DFT results

A (01-15) slab of rhombohedral Al1 Bi1 Cd1 Te1 (R3m, rhombohedral) was studied in r2SCAN (remark: may be polar), where its surface energy equals 0.5 J/m².